formula & symmetry & case & functional & shortest Ge–Ge distance [Å] & closest Ge···Si contact [Å] & closest Ge···Co contact [Å] & shortest Si–Si distance [Å] & closest Si···Co contact [Å] & shortest Co–Co distance [Å] \\
\hline
cobalt monosilicide & P2₁3 & germanium atoms randomly occupying silicon lattice sites, 12.0 defects per 100 lattice sites, i.e. 24% of the Si sublattice & PBEsol & 2.75 & 2.72 & 2.31 & 2.69 & 2.25 & 2.64 \\